[DFT-r2SCAN] an O vacancy with added H near the interface of amorphous SiO2 on amorphous InGaZnO4, 0.3 Å into the amorphous SiO2 from interface 1 (remark: one site in one model; the passivant doesn't stay bonded at the defect; its depth differs with its charge; the same calculation in HSE06 missed its lab check): (+3/+1) charge transition level above the a-InGaZnO4 VBM = 1.12 eV